Calculated properties

| Crystal | Symmetry | System | Theory | Remark | Result |
|---|---|---|---|---|---|
| gaseous SnH2Et2 | - | name: diethyldihydridotin | binary-encounter-Bethe (BEB) theory on G0W0 levels//ωB97X-D3(BJ) | not checked against measurements | total ionization cross section at an incident electron energy of 70 eV 17.4 Å²; total ionization cross section at an incident electron energy of 100 eV 16.5 Å²; total ionization cross section at an incident electron energy of 200 eV 12.6 Å²; total ionization cross section at an incident electron energy of 500 eV 7.16 Å²; total ionization cross section at an incident electron energy of 1000 eV 4.28 Å² |
| tantalum nitride Ta2N | P-31m, No. 162 | P hopping between interstitial positions, P displacing N from its lattice site at rest, top saddle point for migration within (001), 6 Ta + 2 N neighbours, Ta host atoms off their ideal sites | DFT-r2SCAN | - | nearest P–Ta separation 2.21 Å; nearest P–N separation 2.77 Å; distance from P to the nearest ideal Ta lattice site (vacant) 1.50 Å; phosphorus hopping distance 3.04 Å |
| theta-Al2O3 | C2/m, No. 12 | N_O, at the O site with 3 Al neighbors (average distance 1.83 Å), spin moment 1 μB in the +2 charge state and 0 μB in the +1 charge state, with the +1 charge state in a metastable structure | DFT-r2SCAN | - | mass-weighted displacement ΔQ between charge states +2 and +1 2.64 amu^½ Å; maximum atomic displacement between charge states +2 and +1 0.40 Å |
| α-cristobalite SiO2(101) surface with 4.9 single silanol groups/nm² | - | reaction O-Y(MeCp)2* + H2O → O-Y(MeCp)(OH)* + MeCpH (co-reactant's ligand exchange; following O-H* + Y(MeCp)3 → O-Y(MeCp)2* + MeCpH; the grafted Y is bonded to one O and one OH of the surface), 1.63 nm² supercell | HSE06-D3(BJ)//r²SCAN+rVV10 with a ωB97M-V cluster correction | r2SCAN+rVV10 missed its lab check on barriers; the path ends above the lowest product, and the step's own rise may be far lower | overall energy barrier including desorption (largest rise from any state to a subsequent one) 1.80 eV |
| Si2CN4 | Aea2, No. 41 | Mo_i | DD-RSH-CAM | a lower state may be missing; the carriers may be the host's own; a charge may not be stable; a further charge may be stable; this method missed its lab check | lowest stable defect charge state -4 e |
| Ru | P6_3/mmc, No. 194 | K diffusing by the vacancy mechanism, Ru-site substitutional–vacancy pair, vacancy also on the Ru site | DFT-r2SCAN | - | QB(K, TS) from Bader charge analysis 0.51 e; magnetic moment of K at the transition state 0 μB; saddle-point relaxation volume 6.8 Å³; closest K-Ru contact in the saddle-point configuration 2.62 Å |
| amorphous In-Ga-Zn oxide (In:Ga:Zn = 1:2:1) | - | In atom (bonded to 6 O; 2.73 Å from the defect) at interstitial H (charge -1; as a hydroxyl; nearest metals Ga at 2.5 Å, In at 2.7 Å, In at 3.0 Å, Ga at 3.1 Å and Zn at 3.1 Å) | DFT-r2SCAN | such values missed their lab check, which had only other elements; a learned potential made the glass; it may ionize in a larger cell; metals trap two of the electrons, and in HSE06 such forms are almost never as stable as charge +1 | C_Q(¹¹⁵In) 153 MHz; ηQ 0.84 |
| O_i in a-In-Ga-O (In:Ga = 1:1) | - | - | DD-PBE0 | a learned potential made the glass; not checked against measurements, and a related check on crystals missed | σ of ε(0/-2) over sites 0.21 eV; std. dev. among sites of the 0/-2 transition energy level w.r.t. the VBM 0.21 eV |
| wurtzite AlN | P63mc | Ir on Al's site, net spin 1 μB at charge -3 and 0 μB at charge -4 | DFT-r2SCAN | an unsure charge correction; one charge would lose its carrier to a band; this method missed its lab check | (3−/4−) CTL above the VBM 4.96 eV; (3−/4−) CTL below the CBM -0.05 eV |
| bare (111)-oriented iridium surface | - | ordered monolayer of the phosphonic acid C8H19O3P (R-PO(OH)2 → RPO3* + H2, R = octyl), 5.24 molecules per square nanometre, with 1 in the computational cell | optB88-vdW on rev-vdW-DF2 geometries | not checked against measurements; a thicker slab probably binds a little more strongly | reaction energy per molecule relative to the uncoated surface and gas-phase molecules (negative = favorable) -1.80 eV |
| B_Si close to the Si3N4–Si(001) interface | - | depth in Si = 3.8 Å, relative to interface 1 | HISS | one site in one model; shallow levels aren't counted | most stable charge state over the full Si bandgap -1 e |
| F_i in a-Ga-Zn-O (Ga:Zn = 1:2) | - | site where it relaxes to a fluoride ion in the -1 charge state, d(F–Zn) = 1.91, 2.11, 2.32 Å, EF = EC, μ_F = ½E(F2) | DFT-HSE06 | a learned potential made the glass; not checked against measurements; one site in one model | formation energy in charge state -1 -3.89 eV |
| Ni2Al3 | P-3m1 | dissolved Mg, rich limits set by the pure elements or spontaneous vacancies, ignoring other compounds | RPBE on r²SCAN geometries | the same calculation in r2SCAN missed its lab check; this route is in doubt | Ni-rich equilibrium activation enthalpy of diffusion via V_Ni, with its most stable site as the zero of energy 6.08 eV; Ni-rich equilibrium activation enthalpy of diffusion via V_Al, with its most stable site as the zero of energy 2.43 eV; Al-rich equilibrium activation enthalpy of diffusion via V_Ni, with its most stable site as the zero of energy 2.12 eV; Al-rich equilibrium activation enthalpy of diffusion via V_Al, with its most stable site as the zero of energy 3.42 eV |
| zircon-type HfSiO4 | - | Mn_Hf, charge -2, spin 5/2, about D2d symmetry, nucleus: Mn with 8 O at 2.17 to 2.42 Å, part of the defect and with the most spin | DFT-HSE06 | transition-metal guests' couplings missed their lab check; the orbital term is left out, and may be large | smallest-magnitude principal value of the ⁵⁵Mn hyperfine tensor -174 MHz; intermediate-magnitude principal value of the ⁵⁵Mn hyperfine tensor -174 MHz; ⁵⁵Mn principal hyperfine coupling constant (largest in magnitude) -178 MHz; core contribution to the isotropic hyperfine coupling A_iso(⁵⁵Mn) -243 MHz |
| step SiIOCH(CH3)2* → CH3CH(CH3)O* + SiI* on the (131) surface of C54-TiSi2 (a < b < c) with Si/Ti termination | - | - | harmonic transition-state theory on optB88-vdW//rev-vdW-DF2 | the same calculation in rev-vdW-DF2 missed its lab check on barriers | log10 of the forward rate coefficient in s⁻¹ at 200 °C 8.9; log10 of the forward rate coefficient in s⁻¹ at 300 °C 9.6; log10 of the forward rate coefficient in s⁻¹ at 400 °C 10.1; log10(k_rev/s⁻¹) at 300 °C, per site at unit coverages 6.2 |
| bond-breaking attack by aqueous H2O2, whose O–O bond stays intact, on the Sn–O bond of the Sn-silicate model cluster SnF3–OSi(OH)3 | - | microsolvated by 3 extra waters, 1 mol/L etchant, metal binds the entering ligand first | PBE0-D3(BJ)/SMD//B3LYP-D4 | this method missed its lab check; includes the metal's uptake of water; the metal may hold too few waters; forms with a further bridge, which can be much lower, were left out | G(reactant complex) − G(separated reactants) at 25 °C -103.0 kJ/mol; Gibbs free energy of the first transition state (Sn-O bond formation) relative to the separated reactants at 25 °C -50.9 kJ/mol; Gibbs free energy of the first intermediate (bond intact, new non-water ligand on the metal) relative to the separated reactants at 25 °C -97.1 kJ/mol; free energy at 25 °C of the second activated complex (2 hydrogen transfers) relative to the sum of the individual reactant free energies -82.5 kJ/mol; Gibbs energy of the 2nd intermediate with respect to the infinitely separated reactants at 25 °C (bond retained, new group other than water coordinated to the metal) -87.7 kJ/mol; free energy at 25 °C of the third activated complex (cleavage of the Sn-O bond) with the separated reactants taken as zero -32.0 kJ/mol |
| RhAl | Pm-3m | Pt on Al's site, rich limits set by the pure elements or spontaneous vacancies, ignoring other compounds | DFT-r2SCAN | not checked against measurements | solution energy of Pt under Rh-rich conditions, relative to bulk Pt 0.24 eV; solution energy of Pt under Al-rich conditions, relative to bulk Pt 2.02 eV |
| reaction Ru(C6H6)(chd)* → Ru(C6H6)* + chd* on Al-terminated RuAl(100) precovered with 22.3 Ru per nm² | - | 1.61 nm² cell, chd: 1,3-cyclohexadiene | RPBE//rev-vdW-DF2 | the search may have missed a lower arrangement of the layer; no saddle, and the path may rise further | apparent activation energy along the proposed path, relative to the reactant in the gas phase -2.47 eV |
| amorphous indium-zinc oxide (1:3 In:Zn) | - | Zn atom (with a share of the trapped electrons; neighbours O at 1.96, 2.01 and 2.01 Å; nearest metal Zn at 2.80 Å; 1.48 Å from the defect) at an O vacancy (charge 0; the missing O was bonded to 1 In and 3 Zn; nearest metals Zn at 1.5 Å, Zn at 1.5 Å, In at 2.1 Å, Zn at 2.5 Å and Zn at 3.0 Å) | DFT-r2SCAN | such values missed their lab check; a learned potential made the glass; it may ionize in a larger cell; the sign means little, as η is near 1 | nuclear quadrupole coupling constant C_Q of ⁶⁷Zn 10.0 MHz; ηQ 0.95 |
| amorphous Al2O3 on amorphous InGa3Zn2O8 | - | In atom (bonded to 7 O at 2.19 to 2.47 Å; bonded to the added O; 5.4 Å into the amorphous InGa3Zn2O8 from the other interface) at interstitial O (charge -2; 6.5 Å into the amorphous InGa3Zn2O8 from the interface) in a stack | r²SCAN ΔSCF on HSE06 geometries | atoms' shifts narrowly missed their lab check; one small model of the interface; includes a wider rearrangement of the stack; atoms move off their sites | ΔBE(In 3d) vs. the interior mean of defect-free amorphous InGa3Zn2O8 -0.29 eV |
| gas-phase ion-pair formation e⁻ + FeCpEt(CO)2 → FeCpEt(CO)⁻ (rearranged) + CO⁺ + e⁻ | - | - | PBE0-D3(BJ)//ωB97X-D3(BJ) | not checked against measurements; the double hybrid and the other functionals disagree | thermochemical threshold Eth(0 K) 14.34 eV |
| gas-phase silyl group transfer between SiBr4 and SiHCl3 producing SiBr3SiCl3 and HBr | - | - | CCSD(T)//ωB97X-D3(BJ) | not checked against measurements | 298 K reaction enthalpy 76.3 kJ/mol |
| BF2(a) → BF(a) + F(a) on the Pt(111) facet | - | - | harmonic transition-state theory on r²SCAN+rVV10//rev-vdW-DF2 | the same calculation in rev-vdW-DF2 missed its lab check on barriers | log10 of the forward rate coefficient in s⁻¹ at 200 °C -1.2; log10 of the forward rate coefficient in s⁻¹ at 300 °C 1.1; log10 of the forward rate coefficient in s⁻¹ at 400 °C 2.8; log10(k_rev/s⁻¹) at 300 °C, per site at unit coverages 10.2 |
| nickel silicide NiSi | Pnma, No. 62 | indium atoms randomly occupying silicon lattice sites, defect-to-lattice-site ratio 3.1:100, corresponding to 6% of the silicon positions | LDA on PBEsol geometries | - | electronic density of states at the Fermi energy, N(EF) 0.27 states/(eV atom) |
| ordered Hf0.5Zr0.5O2 | Pc, No. 7 | (N_O + Sc_Hf) complex, polar orthorhombic phase, Hf and Zr in alternate (001) planes, charge +3, at a 3-fold site of O, C1 symmetry, local vibrational mode: the 2nd highest of 2, an asymmetric O-N-O stretch | DFT-r2SCAN | - | fraction of the mode's kinetic energy localized on the defect's N atom 0.58; fraction of the mode's kinetic energy on one O atom 1.37 Å from the defect N atom 0.20; fraction of the mode's kinetic energy on one O atom 1.35 Å from the defect N atom 0.17 |
| amorphous InGaZnO_x (In/Ga/Zn molar ratio 3/2/1) | - | O atom (bonded to 2 In and 1 Ga; 3.24 Å from the defect) at an O vacancy (charge 0; the missing O was bonded to 3 In; nearest metals In at 1.7 Å, In at 2.0 Å, In at 2.3 Å, Ga at 3.0 Å and Ga at 3.5 Å) | DFT-r2SCAN | such values missed their lab check; a learned potential made the glass | ¹⁷O quadrupole coupling C_Q (eQV_zz/h) 5.92 MHz; ηQ 0.48 |
| zinc indium gallium oxide ZnInGaO4 | R3m, No. 160 | Na_Zn, ordered host, 1×10²⁰ defects per cm³ in charge state -1, excluding free-carrier scattering | HSE06 (partly with r²SCAN force constants) + T-matrix and Boltzmann transport | the same calculation in r2SCAN missed its lab check on dopants that give free carriers; the defect's scattering is probably a little low; the change in the bonds probably reaches beyond the atoms calculated; the real, disordered material conducts heat much less well | avg. phonon-defect scattering rate (ΔIFC only, f = 0.5 THz) 0.013 ns⁻¹; avg. phonon-defect scattering rate (ΔIFC only, f = 1 THz) 0.22 ns⁻¹; avg. phonon-defect scattering rate (ΔIFC only, f = 1.5 THz) 1.9 ns⁻¹ |
| amorphous Ga-Zn oxide (Ga:Zn = 1:1) | - | Zn atom (bonded to 4 O and 1 H; to 4 O without the defect; 1.79 Å from the defect) at interstitial H (charge -1; as H on metal; nearest metals Zn at 1.6 Å, Zn at 1.8 Å, Ga at 2.8 Å, Zn at 2.9 Å and Zn at 2.9 Å) | LAK on r²SCAN geometries | such values missed their lab check; a learned potential made the glass; usually not the lowest form at this charge | nuclear quadrupole coupling constant C_Q of ⁶⁷Zn 25.7 MHz |
| tantalum nitride TaN | P-62m, No. 189 | Ga diffusing by the vacancy mechanism, Ta-site substitutional–vacancy pair, vacancy also on the Ta site | RPBE on r²SCAN geometries | not checked against measurements; may not be converged with the cell's size | impurity–vacancy binding energy (positive if attractive) 0.01 eV |
| β-Ga2O3 | C2/m | N on O's site next to Zn on Ga's site, charge 0, on the O site with 3 Ga at 1.84 to 1.94 Å and the Ga site with 4 O at 1.84 to 1.87 Å, atom: Ga with 3 O at 1.84 to 1.87 Å and 1 N at 1.93 Å, 1.9 Å from the defect | PBEsol ΔSCF on r²SCAN geometries | such values missed their lab check, which had only other elements | Ga 2p core-level shift relative to the same site in the perfect crystal -0.06 eV; Ga 2p core-level shift with respect to the site-averaged pristine bulk value 0.01 eV |
| amorphous InGaZnO_x (In/Ga/Zn molar ratio 1/3/6) | - | Zn atom (bonded to 4 O; 2.35 Å from the defect) at interstitial H (charge -1; as a hydroxyl; nearest metals Zn at 2.3 Å, Zn at 2.5 Å, Ga at 2.6 Å, Ga at 2.6 Å and Zn at 2.7 Å) | DFT-r2SCAN | such values missed their lab check; a learned potential made the glass; it may ionize in a larger cell; metals trap two of the electrons, and in HSE06 such forms are almost never as stable as charge +1 | nuclear quadrupole coupling constant C_Q of ⁶⁷Zn 26.7 MHz; ηQ 0.27 |
| ZrSiO4 | I41/amd | N on O's site, charge +3, spin 1, about C1 symmetry, nucleus: O with 1 Si at 1.63 Å and 2 Zr at 2.12 to 2.35 Å, 2.7 Å from the atom with the most spin | DFT-HSE06 | this charge is never the stable one; a lower, rearranged state exists | spin-up minus spin-down p occupation in the atom's PAW sphere 0.018 electrons |